Simulation summary

compound, case, theory, remark, result
the Σ5 (430)/(100)[001] asymmetric tilt grain boundary in diamond-cubic C, -, r²SCAN, not checked against measurements, work of separation 8.13 J/m²
Σ9 (111)/(-1-15)[1-10] asymmetric tilt grain boundary in rock-salt ZrN, -, r²SCAN, not checked against measurements, work of separation 2.63 J/m²
bcc W(110)/W(110) interface with 12.3 × 10¹⁴ S atoms/cm² between the two sides, "bottom-to-top order, close-packed directions parallel", GGA-PBEsol, the same calculation in r2SCAN missed its lab check; an idealized interface; a small or negative work is unsure, work of separation (at the weakest cut) 0.06 J/m²
the Σ51 (117)[1-10] symmetric tilt grain boundary in fcc Cu, -, GGA-PBEsol, not checked against measurements; the cut leaves faces that lie above the crystal's plain ones, work of separation 3.20 J/m²
the Σ33 (225)[1-10] symmetric tilt grain boundary in fcc Au, -, r²SCAN, not checked against measurements; a lower structure may exist; the work of separation may be too high; may not be converged; may depend on the cell's size, work of separation 1.76 J/m²
the Σ13 (431)[-111] symmetric tilt grain boundary in fcc Ir, -, RPBE, not checked against measurements, work of separation 3.54 J/m²
(42-63) TB in WC-type TaN, -, GGA-PBEsol, not checked against measurements; a lower structure may exist, work of separation 4.08 J/m²
Σ31 (651)[-111] symmetric tilt grain boundary in bcc Nb, -, GGA-PBEsol, not checked against measurements; may depend on the cell's size, work of separation 4.02 J/m²
junction of one Al-terminated and one Al2-terminated θ-CuAl2(110) electrode separated by a layer of B with an areal density of 8.2 atoms nm⁻², "bottom-to-top order, close-packed directions parallel", r²SCAN, this method missed its lab check; an idealized interface; the parted faces rebuild; a lower structure may exist, work of separation (at the weakest cut) 2.21 J/m²
hcp Ru(0001)/3.5 Cl atoms per nm²/hcp Ru(0001) junction, "bottom-to-top order, close-packed directions parallel", RPBE, the same calculation in r2SCAN missed its lab check; an idealized interface; the parted faces rebuild; a lower structure may exist, work of separation (at the weakest cut) 2.46 J/m²
fcc Rh(001)/Rh(001) interface with 6.9 × 10¹⁴ N atoms/cm² between the two sides, "bottom-to-top order, close-packed directions parallel", RPBE, the same calculation in r2SCAN missed its lab check; an idealized interface, work of separation (at the weakest cut) 2.40 J/m²
Σ17 (410)/[001] symmetric tilt GB in a bcc Ta bicrystal, -, r²SCAN, not checked against measurements, work of separation 4.06 J/m²
the Σ3 (111)[1-10] symmetric tilt grain boundary in fcc Al, -, GGA-PBEsol, not checked against measurements, work of separation 1.91 J/m²
[1-10](221) symmetric tilt grain boundary in C11b-type WSi2, -, r²SCAN, not checked against measurements, work of separation 3.30 J/m²
Σ65 (810)[001] symmetric tilt grain boundary in diamond-cubic Si, -, r²SCAN, not checked against measurements, work of separation 2.54 J/m²
Cl at 6.9 atoms per nm² sandwiched by CsCl-type NiAl(110) on either side, "bottom-to-top order, close-packed directions parallel", RPBE, the same calculation in r2SCAN missed its lab check; an idealized interface; a small or negative work is unsure, work of separation (at the weakest cut) -0.03 J/m²